Computed values

crystal	space group	method	remark	result
monoclinic Ti₄La₄SiGeO₁₈	Cm, monoclinic	HISS	doubtful	direction-averaged hole mass mh (harmonic mean) 2.393 m_0
orthorhombic Cd₂Mg₂STe₃	Pmm2, orthorhombic	rVV10+SOC	-	electron band mass 0.11 m_0